Simulation summary

Ti2Nb2CN3 (Imm2)
functional: OFR2
remark: doubtful: it includes the strain energy of another functional's geometry
ΔEf: -1.45 eV/atom

CdHg3Te4 (Amm2)
functional: r²SCAN
ΔEf: -0.24 eV/atom

Ba2C3 (Pnnm)
functional: GGA-PBEsol
ΔEf: -0.02 eV/atom

VInO2 (R-3m)
functional: GGA-PBEsol
ΔEf: -1.76 eV/atom

HfNbMo2N4 (P2/m)
functional: PET-MAD-S 1.6 (machine-learned potential)
ΔEf: -0.96 eV/atom

BaRh3B2 (P6/mmm)
functional: optB88-vdW
ΔEf: -0.45 eV/atom

K4Na3AgO4 (I-42m)
functional: WC
ΔEf: -1.09 eV/atom

Cu3BiS2Te2 (Cmm2)
functional: MS-PBEl
remark: doubtful: it includes the strain energy of another functional's geometry
ΔEf: 0.10 eV/atom

Ti4AgAl3 (Pmmm)
functional: rev-vdW-DF2
ΔEf: -0.30 eV/atom

Co4Si (I4/m)
functional: BEEF-vdW
remark: doubtful: it includes the strain energy of another functional's geometry
ΔEf: -0.18 eV/atom

tungsten hemicarbide (W2C) (R-3m)
functional: PET-OMAD-S (machine-learned potential)
ΔEf: -0.04 eV/atom
experiment: W2C (phase not stated): formation enthalpy = -6.3 kcal/mol (298 K, combustion calorimetry)

Sr2ScRuO6 (Fm-3m)
functional: GGA-PBEsol
remark: not the ground state
ΔEf: -2.56 eV/atom